* hydrogen-terminated silicon (110) surface with one H atom on each topmost Si, reaction Si-H* + MoOCl4 → Si-Cl* + MoHOCl3, cell footprint 1.25 nm²: r²SCAN+rVV10 d_Si-Cl (new bond, product state) 2.09 Å